{"compound": "Nb5MoN6", "space_group": "P-31m", "method": "v2-sregTM", "density of electronic states g(E) within roughly 0.4 eV on either side of the Fermi level [states/eV per atom]": 0.350}
{"compound": "tetragonal AlPdMg5", "space_group": "P4/mmm", "system": "Mg-site Sn (14-fold site), 1 in 20", "method": "r2SCAN", "density of electronic states g(E) within roughly 0.4 eV on either side of the Fermi level [states/eV per atom]": 0.321}
{"compound": "orthorhombic Al6CuCo5", "space_group": "Cmmm", "system": "Co-site Mn (site 3 of 3), 10% Mn", "method": "PBEsol", "density of electronic states g(E) within roughly 0.4 eV on either side of the Fermi level [states/eV per atom]": 0.564, "degree of spin polarisation around EF [%]": 2.98, "maximum atom-resolved spin moment [Bohr magnetons]": 0.144}
{"compound": "orthorhombic Cr2CaB6", "space_group": "Immm", "system": "neutral B vacancy (site 1 of 2), 27-atom cell", "method": "HSE06", "density of electronic states g(E) within roughly 0.4 eV on either side of the Fermi level [states/eV per atom]": 0.274}
{"compound": "tetragonal NiPt2Fe", "space_group": "P4/mmm", "system": "Ni-site vanadium, 1 in 8", "method": "PBEsol", "remark": "doubtful", "density of electronic states g(E) within roughly 0.4 eV on either side of the Fermi level [states/eV per atom]": 0.950, "degree of spin polarisation around EF [%]": -50.59, "total spin magnetic moment of the cell [Bohr magnetons]": 33.82, "maximum atom-resolved spin moment [Bohr magnetons]": 3.151}
{"compound": "Nb2Se3", "system": "Nb-site Ta (site 1 of 2) in a sheet, 1 in 14", "method": "r²SCAN+D3(BJ)-ATM", "density of electronic states g(E) within roughly 0.4 eV on either side of the Fermi level [states/eV per atom]": 0.381}
{"compound": "hexagonal AmRbCO5", "space_group": "P63/mmc", "method": "N12", "remark": "doubtful", "density of electronic states g(E) within roughly 0.4 eV on either side of the Fermi level [states/eV per atom]": 0.439, "degree of spin polarisation around EF [%]": 100}
{"compound": "Zr2NiPdBi2", "space_group": "Pmm2", "method": "LDA", "density of electronic states g(E) within roughly 0.4 eV on either side of the Fermi level [states/eV per atom]": 0.731}
{"compound": "monoclinic GaY6As2Se3", "space_group": "C2/m", "system": "neutral C at an interstitial site, 36-atom cell", "method": "r²SCAN+SOC", "density of electronic states g(E) within roughly 0.4 eV on either side of the Fermi level [states/eV per atom]": 0.252}
{"compound": "CoPdNi14", "space_group": "Amm2", "system": "neutral Ni vacancy (site 5 of 7), 48-atom cell", "method": "PBEsol", "density of electronic states g(E) within roughly 0.4 eV on either side of the Fermi level [states/eV per atom]": 1.499, "degree of spin polarisation around EF [%]": -67.42, "total spin magnetic moment of the cell [Bohr magnetons]": 32.42, "maximum atom-resolved spin moment [Bohr magnetons]": 1.849}
{"compound": "A15 IrMo3", "system": "Mo-site Hf, 4.17% Hf", "method": "PBEsol", "remark": "doubtful", "density of electronic states g(E) within roughly 0.4 eV on either side of the Fermi level [states/eV per atom]": 1.071}
{"compound": "orthorhombic NbMo2VO8", "space_group": "Cmmm", "method": "r²SCAN+D3(BJ)", "remark": "not the ground state", "density of electronic states g(E) within roughly 0.4 eV on either side of the Fermi level [states/eV per atom]": 0.316, "degree of spin polarisation around EF [%]": 14.26, "maximum atom-resolved spin moment [Bohr magnetons]": 1.410}
{"compound": "orthorhombic SnGa3Ni4Sr2", "space_group": "C222", "system": "Ni-site Fe (site 2 of 3), 1 in 12", "method": "HSE06", "density of electronic states g(E) within roughly 0.4 eV on either side of the Fermi level [states/eV per atom]": 0.338, "degree of spin polarisation around EF [%]": 7.86, "maximum atom-resolved spin moment [Bohr magnetons]": 2.935}
{"compound": "orthorhombic Ru3Zr2HfGe2Si", "space_group": "Amm2", "method": "r2SCAN", "density of electronic states g(E) within roughly 0.4 eV on either side of the Fermi level [states/eV per atom]": 0.430}
{"compound": "orthorhombic AlGa2InIrCa", "space_group": "Pmma", "system": "Ca-site Zr, 1 in 4", "method": "HSE06", "density of electronic states g(E) within roughly 0.4 eV on either side of the Fermi level [states/eV per atom]": 0.173}
{"compound": "orthorhombic Ga2CuSc", "space_group": "Cmcm", "system": "Cu-site Ag, 1 in 8", "method": "r2SCAN", "density of electronic states g(E) within roughly 0.4 eV on either side of the Fermi level [states/eV per atom]": 0.372}